CaZrV2O8 (I-4m2), W substituting for V (site 1 of 2), 1 in 6
functional: r2SCAN
remark: doubtful
ΔE_sub: 2.36 eV

trigonal InGa7Te4S4 (P3m1, trigonal), Br substituting for Te (site 2 of 4), 1 out of 12
functional: r2SCAN+D3(BJ)-ATM
ΔE_sub: 0.30 eV

monoclinic cadmium zinc telluride Cd2ZnTe3 (Cc, monoclinic), S substituting for Te (site 2 of 3), 1 out of 18
functional: r2SCAN+SOC
remark: doubtful: it includes the strain energy of another functional's geometry
ΔE_sub: -0.42 eV

Ca3IrIn3Ge2 (P31m), As substituting for Ge, 1 in 6
functional: HSE06
ΔE_sub: -1.27 eV

γ-InSe (R3m), Au substituting for In (site 2 of 2), 1 in 14
functional: r2SCAN+rVV10
ΔE_sub: 2.17 eV

tetragonal MnCu2Ga intermetallic (P4/mmm, tetragonal), Sn substituting for Ga, 1 out of 8
functional: SevenNet-l3i5 (machine-learned potential)
ΔE_sub: 0.61 eV

tetragonal hafnium gallium arsenide Hf2GaAs3 (P-4m2, tetragonal), Al substituting for Ga, 1 out of 8
functional: SevenNet-l3i5 (machine-learned potential)
ΔE_sub: 0.07 eV

trigonal SnGeSi4 (P-3m1, trigonal), Ga substituting for Sn, 1 out of 6
functional: MACE-MPA-0 (machine-learned potential)
ΔE_sub: -0.38 eV

orthorhombic barium indate, Ge substituting for In (6-fold site), 1 out of 8
functional: r2SCAN
ΔE_sub: 1.05 eV

monoclinic IrPt4Pd3 intermetallic (C2/m, monoclinic), Zn substituting for Pd (next to 4 Pd and 8 Pt), 1 out of 12
functional: PBEsol
ΔE_sub: -1.23 eV

rutile lead dioxide, Rh substituting for Pb, 1 out of 8
functional: HSE06
remark: doubtful: it includes the strain energy of another functional's geometry
ΔE_sub: 0.52 eV

rhombohedral magnesium aluminum titanium oxide MgAl2TiO6 (R3, rhombohedral), P substituting for O (site 1 of 2), 1 out of 24
functional: r2SCAN+D3(BJ)
ΔE_sub: 9.13 eV

chalcopyrite ZnGeP2 (I-42d), B substituting for Ge, 1 in 8
functional: PBEsol
ΔE_sub: 0.75 eV

Sb10Se3 (R-3m), Br substituting for Se (6-fold site), 1 in 12
functional: LDA
remark: doubtful: it includes the strain energy of another functional's geometry
ΔE_sub: -0.12 eV

triclinic BiTeSe4 (P-1, triclinic), Sn substituting for Bi, 1 out of 6
functional: MACE-MPA-0 (machine-learned potential)
remark: doubtful: it includes the strain energy of another functional's geometry
ΔE_sub: -0.47 eV

La2Ir5Ni5 (Pmmm), Pt substituting for Ir (next to 4 Ir and 4 Ni), 1 in 10
functional: r2SCAN-L
remark: doubtful: it includes the strain energy of another functional's geometry
ΔE_sub: -0.34 eV